Computed values

According to r2SCAN-D4//ωB97X-D3(BJ), the electron-induced cleavage of a free W(CO)3(PH3) molecule into neutral W(CO)3, the PH3⁺ fragment ion and 2 outgoing electrons (remark: not checked against measurements) has a thermochemical threshold energy at 0 K of 11.27 eV.
At the B2GP-PLYP-D3(BJ)//ωB97X-D3(BJ) level, the gas-phase ion-pair formation e⁻ + CrO2Cl(NH2) → CrOCl(NH2)⁺ + O⁻ + e⁻ (remark: not checked against measurements; the double hybrid and the other functionals disagree) shows a thermochemical threshold energy at 0 K of 14.39 eV.